Computed values

r²SCAN+rVV10 on r²SCAN geometries run on (-111) facet of monoclinic HfO2, bare before replacement of O by 2 Br at 3.1 nm⁻², recoil ejection of HfBr from the surface, kick along the outward normal to the group HfBr as a whole with ligands that it shared with its neighbours, which has 4 Hf-O, 1 Hf-Br and 1 Br-Hf bonds to the surface and whose Hf lies 2.50 Å below the highest atom, 1.31 nm² cell at 0 K (remark: not checked against measurements) finished: neutral HfBr removal energy at frozen geometry = 19.91 eV